formula  space group  case  method  result
Ca₃InSn₃  P1̄, #2  -  r2SCAN+rVV10  ρ 4.84 g/cc; decomposition energy (negative if stable) 32 meV atom⁻¹; cohesive energy (E_coh) 3.47 eV per atom; DOS at EF 0.39 per eV per atom
ordered AgAlTe₀.₁₂₅S₁.₈₇₅  C2, #5  -  r²SCAN  ρ 4.04 g/cc; decomposition energy (negative if stable) 16 meV atom⁻¹; cohesive energy (E_coh) 3.94 eV per atom
HgInPSe  Pmn2₁, #31  -  r2SCAN+rVV10  ρ 6.56 g/cc; decomposition energy (negative if stable) 22 meV atom⁻¹; cohesive energy (E_coh) 2.73 eV per atom
CHf₅Mg₃  P6₃/mcm, #193  ISPIN = 1  r²SCAN  ρ 9.15 g/cc; cohesive energy (E_coh) 4.94 eV per atom; DOS at EF 0.602 per eV per atom